DFT results

Q: What does PBEsol, for the best-conducting or the mean polarisation give for Ti4Zn2O (C2/m) (wavelength: 555, thickness: 200) (remark: above a zero of ε1 at 2.45 eV that is too damped to count)?
A: The lowest plasmon energy (best-conducting or mean polarization) is 15.37 eV.

Task: estimate the the bands' velocities (r²SCAN, with PBEsol's spin-orbit correction) result for V8Sn (R-3) (spin-orbit: if heavy).
Answer: bare plasma frequency from the r2SCAN functional, after any correction for spin-orbit effects 2.51 eV

Task: estimate the r²SCANh result for Ba2NH (R-3m).
Answer: static k value 63.8

Q: What does r²SCAN give for BaPd2Zn2 (Fddd)?
A: The ΔEf is -0.55 eV/atom.

Task: estimate the r²SCAN's bands fitted to HSE06's (with spin-orbit coupling) result for hexagonal ZnTe (P63mc) (temperature: 600, bands: hse06, carriers: holes, doping: 19).
Answer: input bandgap (HSE06+SOC) 2.04 eV

Q: What does HSE06 with spin-orbit coupling where it matters, over all directions give for Al6Ge5 (R-3c)?
A: The electron band mass is 0.25 m0.

Q: What does r²SCAN+rVV10 give for inverse spinel MgIn2O4 (Imma)?
A: The theoretical density is 6.07 g/cm³, the E_hull (compound itself excluded from the hull) is 38 meV/atom and the cohesive energy (E_coh) is 4.82 eV/atom.

Q: What does r²SCANh give for luzonite-type InGa3P4 (P-43m)?
A: The theoretical bandgap is 2.14 eV.